HSE06 run on MnAsS4 (C2/m), sheet, 2 layers finished: DOS near EF (about ±0.2 eV) = 0.138 states/eV per atom, spin polarization near the Fermi level = -15.94 %, largest on-site spin moment = 3.160 μ_B